First-principles data

GaFe3Si2 [P-3m1, #164]; r²SCAN; volume per atom 10.6 Å3/atom
AgNiTi4 [P4/mmm, #123]; r²SCAN; volume per atom 15.8 Å3/atom
Al4NiZnO8 [R3m, #160]; r²SCAN; volume per atom 9.4 Å3/atom
Tl2MoF5 [Pnma]; r²SCAN+U; volume per atom 17.7 Å3/atom
CuHg2AlTe4 [I-4]; r²SCAN+rVV10; volume per atom 30.6 Å3/atom
Be16Ge15BiAs32 [P-4]; r²SCANh; volume per atom 19.9 Å3/atom
Ba7CdAl16O32 [P1]; r²SCAN0; volume per atom 14.5 Å3/atom
ReCu8Ag16P7Se32 [P1, #1]; r²SCAN; volume per atom 23.0 Å3/atom